Computed values

Compound & Space group & System & Theory & Computed band gap [eV] \\
\hline
thallium hexafluoroantimonate (TlSbF$_{6}$) & C2/m & (100) surface, 7.6 Å thick layer & TASK & 6.13 \\
Sr$_{2}$HfS$_{4}$ & Pbam & (100) surface, 14.6 Å thick layer & optPBE-vdW & 1.44 \\
Cr2Ga2Se3S3 & Cm & - & hybrid DFT (HSE06) & 1.45 \\
ZrScCo$_{4}$Al$_{2}$ & P4/mmm & - & hybrid DFT (HSE06) & 0.00 \\
Ba$_{2}$Zn$_{2}$Al & C2/m & - & DFT (r2SCAN) & 0.00 \\
TiMnS$_{4}$ & P2/m & 2D form, 2 layers thick & DFT (LDA) & 0.00 \\
HfMn2P2 & I4/mmm & - & hybrid DFT (HSE06) & 0.00 \\
Nb$_{2}$W$_{6}$Mo$_{3}$ & C2/m & (110) surface, 4.4 Å thick layer & hybrid DFT (HSE06) & 0.00 \\
Rb2CaSn & Cmcm & - & DFT (r2SCAN) & 0.00 \\
Hf$_{3}$VTe$_{8}$ & R$\bar{3}$m & 2D form, 2 layers thick & GAM & 0.00 \\
HfPd$_{3}$ & - & (0001)-cut slab, thickness ~12 Å, Ag replacing the outermost Pd atoms & hybrid DFT (HSE06) & 0.00 \\
Pt$_{2}$Cu & - & (001)-cut slab, thickness ~11 Å, Ni replacing the outermost Pt atoms & hybrid DFT (HSE06) & 0.00 \\